## Nb1 Zn1 (P4/nmm, No. 129)
r²SCAN results
mean atomic volume: 16.7 A^3/atom

## Ga2 S1 Te1 (C2/m, No. 12)
HSE06+D3 results
mean atomic volume: 27.0 A^3/atom

## Mo1 O2 Sc1 (R3̄m, No. 166)
MACE-MPA-0 (machine-learned potential) results
mean atomic volume: 14.4 A^3/atom

## As3 Ga1 In6 Sb4 (Cm, No. 8)
GGA-PBEsol results
mean atomic volume: 30.8 A^3/atom